Computed values

At the HSE06 level, monoclinic VHfO4 in C2/m, No. 12 shows a maximum local spin moment of 1.010 μ_B.

At the PBEsol level, tetragonal Cu2Co2Ti3 in I4/mmm, No. 139 (external pressure of 9 GPa) shows a cell volume per atom of 12.2 Å3/atom.

At the PBEsol level, rhombohedral Ga4In3SbAs6 in R3m, No. 160 shows a cell volume per atom of 25.9 Å3/atom.

At the r2SCAN level, orthorhombic PtNiCo2W2Ti2 in Cmmm, No. 65 ((001)-plane biaxial strain: +0.5%) shows an average DOS within approximately ±0.2 eV of the Fermi level of 0.887 states/eV per atom, a strain energy E_s of 0.530 meV atom⁻¹ and a ⟨σ_∥⟩ (tension positive) of 1.314 GPa.

According to r2SCAN, hexagonal Pd7Fe2 in P-62m, No. 189 has a calculated band gap of 0.00 eV.

According to PBEsol, rhombohedral AlScY2O6 in R-3, No. 148 (+0.8% uniaxial strain parallel to [0001]) has a calculated band gap of 4.45 eV.

According to HSE06, monoclinic Ga2AuAg7Sb in Cm, No. 8 has a calculated band gap of 0.00 eV.

At the OFR2 level, orthorhombic CuTa in Cmme, No. 67 (fixed TaAu cell) shows a calculated band gap of 0.00 eV.

According to r2SCAN, CaPdGa in P21/c (+3% biaxial strain in the (100) plane, other dimensions held) has a nearest-neighbor distance averaged over all atoms of 2.673 angstrom, a minimum first-shell coordination distance d_min of Ga of 2.488 angstrom and a largest Ga–ligand distance in the first coordination shell of 2.921 angstrom.

At the LDA (VWN) level, monoclinic GaTlCl6 in C2, No. 5 shows a calculated smallest valence-to-conduction band gap at the same k-point of 2.401 eV.

According to r2SCAN, monoclinic Co2Y4Mg3 in P2/m, No. 10 (-0.75% uniaxial strain parallel to [100]) has a unit-cell parameter a of 7.473 angstrom, a lattice constant b of 3.698 angstrom, a c lattice constant of 8.264 angstrom, a crystal density of 4.223 g cm⁻³, a nearest-neighbor distance averaged over all atoms of 2.757 angstrom and a minimum first-shell coordination distance d_min of Y of 2.682 angstrom.

According to r2SCAN, SiO2 in I41/amd has a ΔH_f of -2.81 eV/atom. In the lab, SiO2 (α-quartz, P3121) shows a formation enthalpy of -911 kJ/mol, or -3.15 eV/atom (298 K).

At the evGW0@PBEsol level, orthorhombic Ti4Sn3SrO12 in Amm2, No. 38 shows a calculated band gap of 3.53 eV.

At the PBEsol level, rhombohedral CoKO2 in R-3m, No. 166 (remark: doubtful) shows a harmonic mean of the directional hole effective masses of 5.491 mₑ.

At the TM level, triclinic Cr3Se4 in P-1, No. 2 ((001)-plane biaxial strain: +3%) shows an average DOS within approximately ±0.4 eV of the Fermi level of 0.443 states/eV per atom and a maximum local spin moment of 3.027 μ_B. Measurements on unstrained Cr3Se4 (C2/m) find an ordered moment of 4 μB (for Cr, 4.2 K, Cr I site).

According to r2SCAN, orthorhombic Nb7C2N5 in Immm, No. 71 has a unit-cell parameter a of 3.123 angstrom, a lattice constant b of 4.398 angstrom, a c lattice constant of 22.23 angstrom, a crystal density of 8.098 g cm⁻³, a nearest-neighbor distance averaged over all atoms of 2.190 angstrom and a minimum first-shell coordination distance d_min of N of 2.199 angstrom.

At the rev-vdW-DF2 level, monoclinic SnTeS4 in P2/m, No. 10 shows a Voigt–Reuss–Hill shear modulus of 18.63 GPa, an aggregate Young's modulus Y (VRH) of 46.84 GPa and a ν_VRH of 0.257.

At the r2SCAN level, Au2GeSe3 in Cc shows a crystal density of 7.539 g cm⁻³, a nearest-neighbor distance averaged over all atoms of 2.405 angstrom, a unit-cell parameter a of 6.994 angstrom, a lattice constant b of 13.09 angstrom, a c lattice constant of 6.799 angstrom and a conventional unit cell angle β of 95.48 degrees.

According to SCAN+rVV10, monoclinic Al3Ga2Sb5 in Cm, No. 8 (remark: doubtful: it includes the strain energy of another functional's geometry) has a ΔH_f of -0.16 eV/atom.

At the PBEsol level, tetragonal AlMn2V3 in P4/mmm, No. 123 shows a lowest Γ-point phonon frequency excluding acoustic modes (imaginary reported as negative) of 126.1 1/cm.

According to MS1, MoN in F-43m has an average DOS within approximately ±0.2 eV of the Fermi level of 1.079 states/eV per atom, an average Fermi velocity of 3.658 10⁵ m/s and a ΔE relative to P63/mmc of 409.8 meV atom⁻¹.

According to r2SCAN, tetragonal Ag8V in I4/mmm, No. 139 has a ΔH_f of 0.12 eV/atom.

According to SevenNet-l3i5 (machine-learned potential), rhombohedral In2MgSiSe6 in R-3, No. 148 (remark: without LO-TO splitting) has a highest optical phonon frequency at Γ of 246 1/cm.

At the r2SCAN level, H8N2ClF in F-43m shows a calculated band gap of 6.15 eV.